Calculated properties

When the [1-10]-oriented step edge on the (110) face of RuAl (Pm-3m) (unreconstructed, one layer high, from the vicinal (4 4 -1) surface with terraces 11.9 Å wide, lowest-energy edge termination in PBEsol at midway chemical potentials, whose least coordinated atom is Al with 7 neighbours, with 0.5 more Al atoms per period than the crystal and its terraces would have) is calculated with RPBE on rescaled PBEsol geometries (remark: such dipoles came out smaller than the few measured ones), the step dipole moment per period (positive if it lowers the work function) is 0.073 D.
We ran r2SCAN meta-GGA on Ir incorporated on the Si sublattice in α-quartz SiO2 (net spin 2 μB at charge +1 and 3 μB at charge 0, in a metastable form at charge +1) (remark: such energies were too low in their lab check) and found that its vertical emission energy if radiative (electron capture at charge +1) is 4.28 eV, its vertical photoionization energy (electron release from charge 0) is 6.47 eV, its vertical emission energy if radiative (hole capture at charge 0) is 0.14 eV and its vertical photoionization energy (hole release from charge +1) is 2.33 eV.
When O incorporated on the N sublattice in β-Si3N4 (on the N site with 3 Si neighbours at a mean 1.74 Å, net spin 1 μB at charge -2 and 0 μB at charge -3, in a metastable form at charge -3) is calculated with DD-r2SCAN (remark: it has rearranged away from the named sites; one charge is never the lowest (negative U); such barriers missed their lab check, and real ones can be far lower), the classical capture barrier from the configuration-coordinate curves (electron capture at charge -2) is 0.00 eV and the Marcus capture barrier (electron capture at charge -2) is 0.00 eV.
When breakdown of H2 already adsorbed on mixed cobalt/silicon-terminated CoSi2(110) into 2 adsorbed hydrogen atoms is calculated with optB88-vdW//rev-vdW-DF2 (remark: not checked against measurements), the reaction energy (each species adsorbed separately) is -0.09 eV.